Calculated properties

r²SCAN+rVV10 predicts that Ca5Sb3O (space group I4/mcm) has a colour CIELAB (L*) of 59, a colour CIELAB (a*) of 9, a colour CIELAB (b*) of -11 and a colour CIELAB (C*) of 15. r2SCAN predicts that Mg3Sc4S8 (space group C2/m) has a colour CIELAB (L*) of 40, a colour CIELAB (a*) of -1, a colour CIELAB (b*) of -15 and a colour CIELAB (C*) of 15. r2SCAN predicts that PdPtAu (space group P3m1) has a colour CIELAB (L*) of 86, a colour CIELAB (a*) of 1, a colour CIELAB (b*) of 4 and a colour CIELAB (C*) of 4. r2SCAN predicts that IrCu$_{2}$Zn$_{8}$ (space group Immm) has a colour CIELAB (L*) of 82, a colour CIELAB (a*) of 4, a colour CIELAB (b*) of 4 and a colour CIELAB (C*) of 6. r2SCAN predicts that ZrRuGa (space group P-62m) has a colour CIELAB (L*) of 77, a colour CIELAB (a*) of -1, a colour CIELAB (b*) of 1 and a colour CIELAB (C*) of 1. r2SCAN gives Y$_{6}$AuS$_{5}$ (space group C2/m) a colour CIELAB (L*) of 80, a colour CIELAB (a*) of 0.00, a colour CIELAB (b*) of 15 and a colour CIELAB (C*) of 15. r2SCAN predicts that LuRh$_{4}$B$_{4}$ (space group I4$_{1}$/acd) has a colour CIELAB (L*) of 78, a colour CIELAB (a*) of -1, a colour CIELAB (b*) of 0.00 and a colour CIELAB (C*) of 1. r2SCAN gives WNi9Si2 (space group P4/mmm) a colour CIELAB (L*) of 83, a colour CIELAB (a*) of 2, a colour CIELAB (b*) of 3 and a colour CIELAB (C*) of 4. r2SCAN predicts that La$_{4}$Cu$_{2}$N (space group I4/mmm) has a colour CIELAB (L*) of 78, a colour CIELAB (a*) of -4, a colour CIELAB (b*) of 6 and a colour CIELAB (C*) of 7. r2SCAN predicts that La$_{21}$Mn$_{8}$C$_{12}$Bi$_{7}$ (space group Fm-3m) has a colour CIELAB (L*) of 69, a colour CIELAB (a*) of -2, a colour CIELAB (b*) of 0.00 and a colour CIELAB (C*) of 2. r2SCAN predicts that Mg$_{2}$PdZn$_{5}$ (space group I4/mmm) has a colour CIELAB (L*) of 91, a colour CIELAB (a*) of 1, a colour CIELAB (b*) of 3 and a colour CIELAB (C*) of 3. r2SCAN predicts that Tm$_{3}$Cu$_{4}$Sn$_{4}$ (space group Immm) has a colour CIELAB (L*) of 75, a colour CIELAB (a*) of 0.00, a colour CIELAB (b*) of -3 and a colour CIELAB (C*) of 3. r2SCAN gives Pd$_{2}$PtB (space group Imm2) a colour CIELAB (L*) of 81, a colour CIELAB (a*) of 2, a colour CIELAB (b*) of 6 and a colour CIELAB (C*) of 6. r2SCAN gives Ca$_{3}$ZnGa$_{3}$ (space group C2/m) a colour CIELAB (L*) of 80, a colour CIELAB (a*) of -2, a colour CIELAB (b*) of 9 and a colour CIELAB (C*) of 9. r2SCAN gives CaLa$_{8}$Co$_{2}$ (space group C2/m) a colour CIELAB (L*) of 82, a colour CIELAB (a*) of -1, a colour CIELAB (b*) of 3 and a colour CIELAB (C*) of 3. r2SCAN predicts that Mg6Pd (space group Cmcm) has a colour CIELAB (L*) of 93, a colour CIELAB (a*) of 0.00, a colour CIELAB (b*) of 1 and a colour CIELAB (C*) of 1.